DFT results

At the ωB97X-V level, the transition state for gas-phase ligand exchange between WF6 and In(CH3)3 to give W(CH3)F5 and In(CH3)2F (on the singlet potential energy surface) shows a distance between the In and F atoms of the bond being made of 2.38 Å and a Mayer bond order of the forming In-F bond of 0.11. At the ωB97X-D3(BJ) level, the ligand-exchange pathway from InH2F + SiH4 to InH3 + SiH3F in the gas phase shows a length of the reacting In–F bond in the first reactant of 1.96 Å, a Mayer bond order of the reacting In-F bond in the first reactant of 0.80, an In partial charge in the first reactant (Hirshfeld scheme) of 0.63 e, a length of the silicon–hydrogen bond that reacts in the second reactant of 1.48 Å, a Mayer bond index for the Si-H bond that reacts in the second reactant of 0.96 and a Hirshfeld (stockholder) charge of silicon in the second reactant of 0.29 e.